Computed values

According to DFT-PBE, tetragonal HfTa (P4/mmm) (remark: without LO-TO splitting) has an ω_max(Γ) of 95 cm⁻¹.
According to optB88-vdW, hcp Fe (P63/mmc) (+1% biaxial strain in the (0001) plane) (remark: without LO-TO splitting) has an ω_max(Γ) of 394 cm⁻¹.
At the DFT-PBEsol level, rhombohedral ScInN₂ (R3̄m) (remark: without LO-TO splitting) shows an ω_max(Γ) of 580 cm⁻¹.
According to DFT-PBE, L10 CuAu (P4/mmm) (remark: without LO-TO splitting) has an ω_max(Γ) of 184 cm⁻¹.